Calculated properties

Calculations on α-PbO2-type TiO2 with 2 Al for Ti and 1 O vacancy in 8 formula units (lowest arrangement found, stress-free) with LDA (remark: the same calculation in r2SCAN+rVV10 missed its lab check; a lower form of the rutile cell exists; a lower form of the α-PbO2-type cell exists; these methods wrongly put other TiO2 phases below rutile; the α-PbO2-type cell's phonons weren't tested) yield an energy relative to the rutile phase of 9.3 meV per formula unit.

Calculations on Sr/F co-substituted TiO$_{2}$ (α-PbO$_{2}$ type, 8 f.u., 1 Sr replacing Ti and 2 F replacing O) (minimum-energy configuration among those examined, at zero applied stress) with PBEsol (remark: the same calculation in r2SCAN+rVV10 missed its lab check; the α-PbO2-type cell is partly reconstructed; these methods wrongly put other TiO2 phases below rutile; the α-PbO2-type cell's phonons weren't tested) yield an energy relative to the rutile phase of -1.6 meV per formula unit.

Calculations on anatase TiO$_{2}$ co-doped with 4 Al and 4 Sb on Ti sites per 8 formula units (minimum-energy configuration among those examined, at zero applied stress) with r2SCAN+rVV10 (remark: this method missed its lab check; these methods wrongly put other TiO2 phases below rutile) yield an energy relative to the rutile phase of 249.3 meV per formula unit.

Calculations on brookite TiO2 with 4 Al for Ti and 2 O vacancies in 8 formula units (lowest arrangement found, stress-free) with LDA (remark: the same calculation in r2SCAN+rVV10 missed its lab check; the rutile cell is probably only metastable; the brookite cell is partly reconstructed; these methods wrongly put other TiO2 phases below rutile; the brookite cell's phonons weren't tested) yield an energy relative to the rutile phase of -159.4 meV per formula unit.

Calculations on α-PbO$_{2}$-structured TiO$_{2}$ with 2 Ga_Ti and 2 Ta_Ti substitutions in 8 formula units (minimum-energy configuration among those examined, at zero applied stress) with LDA (remark: the same calculation in r2SCAN+rVV10 missed its lab check; these methods wrongly put other TiO2 phases below rutile; the α-PbO2-type cell's phonons weren't tested) yield an energy relative to the rutile phase of -60.5 meV per formula unit.

With HSE06 on r2SCAN+rVV10 geometries, we obtain for anatase TiO2 with 2 Sc for Ti and 2 F for O in 8 formula units (lowest arrangement found, stress-free) (remark: the same calculation in r2SCAN+rVV10 missed its lab check; these methods wrongly put other TiO2 phases below rutile) an energy relative to the rutile phase of -40.5 meV per formula unit.

With PBEsol, we obtain for α-PbO$_{2}$-structured TiO$_{2}$ with 1 N_O and 1 F_O substitutions in 16 formula units (minimum-energy configuration among those examined, at zero applied stress) (remark: the same calculation in r2SCAN+rVV10 missed its lab check; these methods wrongly put other TiO2 phases below rutile; the α-PbO2-type cell's phonons weren't tested) an energy relative to the rutile phase of -14.8 meV per formula unit.

With r2SCAN+rVV10, we obtain for anatase TiO2 with 1 Nd for Ti and 1 Ta for Ti in 8 formula units (lowest arrangement found, stress-free) (remark: this method missed its lab check; functionals give different forms of the rutile cell; these methods wrongly put other TiO2 phases below rutile) an energy relative to the rutile phase of -55.4 meV per formula unit.

With PBEsol, we obtain for brookite TiO2 with 2 Bi for Ti and 1 O vacancy in 16 formula units (lowest arrangement found, stress-free) (remark: the same calculation in r2SCAN+rVV10 missed its lab check; the rutile cell can't hold a distortion that may lower it; these methods wrongly put other TiO2 phases below rutile; the brookite cell's phonons weren't tested) an energy relative to the rutile phase of -65.1 meV per formula unit.

With PBEsol, we obtain for α-PbO2-type TiO2 with 4 Al for Ti and 2 O vacancies in 16 formula units (lowest arrangement found, stress-free) (remark: the same calculation in r2SCAN+rVV10 missed its lab check; these methods wrongly put other TiO2 phases below rutile; the α-PbO2-type cell's phonons weren't tested) an energy relative to the rutile phase of 46.8 meV per formula unit.

With HSE06 on r2SCAN+rVV10 geometries, we obtain for brookite-phase TiO$_{2}$ with 1 of the Ti sites in 8 formula units occupied by Si (at zero stress) (remark: the same calculation in r2SCAN+rVV10 missed its lab check; these methods wrongly put other TiO2 phases below rutile; the brookite cell's phonons weren't tested) an energy relative to the rutile phase of -40.8 meV per formula unit.

Calculations on α-PbO$_{2}$-type TiO$_{2}$ with 1 Sn substituted for Ti per 8 formula units (at zero stress) with PBEsol (remark: the same calculation in r2SCAN+rVV10 missed its lab check; these methods wrongly put other TiO2 phases below rutile; the α-PbO2-type cell's phonons weren't tested) yield an energy relative to the rutile phase of -28.5 meV per formula unit.

Calculations on brookite TiO2 with 2 Si for Ti in 8 formula units (one quasi-random cell, stress-free) with r2SCAN+rVV10 (remark: this method missed its lab check; these methods wrongly put other TiO2 phases below rutile; the brookite cell's phonons weren't tested) yield an energy relative to the rutile phase of -19.7 meV per formula unit.

Calculations on anatase-type TiO$_{2}$ with C occupying 1 of the Ti sites in 8 formula units (at zero stress) with r2SCAN+rVV10 (remark: this method missed its lab check; these methods wrongly put other TiO2 phases below rutile) yield an energy relative to the rutile phase of 66.8 meV per formula unit.

Calculations on brookite-phase TiO$_{2}$ with 5 of the Ti sites in 8 formula units occupied by Ge (one quasi-random structure, cell and atomic positions fully optimized) with HSE06 on r2SCAN+rVV10 geometries (remark: the same calculation in r2SCAN+rVV10 missed its lab check; these methods wrongly put other TiO2 phases below rutile; the brookite cell's phonons weren't tested) yield an energy relative to the rutile phase of 59.6 meV per formula unit.

With r2SCAN+rVV10, we obtain for La/F co-substituted TiO$_{2}$ (α-PbO$_{2}$ type, 8 f.u., 2 La replacing Ti and 2 F replacing O) (minimum-energy configuration among those examined, at zero applied stress) (remark: this method missed its lab check; the rutile cell is partly reconstructed; the α-PbO2-type cell is partly reconstructed; these methods wrongly put other TiO2 phases below rutile; the α-PbO2-type cell's phonons weren't tested) an energy relative to the rutile phase of -234.8 meV per formula unit.